- TaN (P-6m2), randomly placed Ta vacancies, 2.9 per 100 lattice sites, or 6% of the Ta sites: r2SCAN on PBEsol geometries DOS at EF 0.15 states/(eV atom)
- Ir (Fm-3m), free-standing 1.16 nm thick (100) film, 6 atomic layers, with 6.7 F atoms/nm² adsorbed in an ordered layer on the top face: PBEsol + non-self-consistent spin-orbit coupling on rescaled r2SCAN geometries DOS(EF) normalised by the number of atoms in the conductor 0.960 states/(eV atom)
- AlRu (Pm-3m), antisite disorder, long-range order parameter 0.75, where 1 is ordered and 0 random: LDA on PBEsol geometries (remark: run without spin, though such a defect may be magnetic) DOS at EF 0.61 states/(eV atom), energy per atom relative to the perfect crystal 0.132 eV atom⁻¹
- Co (Fm-3m), free-standing 0.52 nm thick (100) film, 3 atomic layers: r2SCAN on rescaled PBEsol geometries DOS at EF 0.735 states/(eV atom)
- Ag (Fm-3m), free-standing 0.78 nm diameter [110] nanowire, 8 atoms per repeat: RPBE on rescaled r2SCAN geometries DOS at EF 0.294 states/(eV atom)
- Al3Sc (Pm-3m), free-standing 1.02 nm thick (100) film, 5 atomic layers, both faces Al-terminated, with 6 F atoms/nm² adsorbed in an ordered layer on the top face: DFT (r2SCAN) DOS(EF) normalised by the number of atoms in the conductor 0.485 states/(eV atom)
- AlPt (P213), free-standing 1.22 nm thick (100) film, 10 atomic layers, both faces Al/Pt-terminated and cut 0.92 Å above the next Al/Pt layer: PBEsol on rescaled r2SCAN geometries DOS at EF 0.227 states/(eV atom)
- Os (P63/mmc), free-standing 0.73 nm diameter [0001] nanowire, 13 atoms per repeat: RPBE on rescaled r2SCAN geometries (remark: functionals differ widely on its moments) DOS at EF 1.82 states/(eV atom)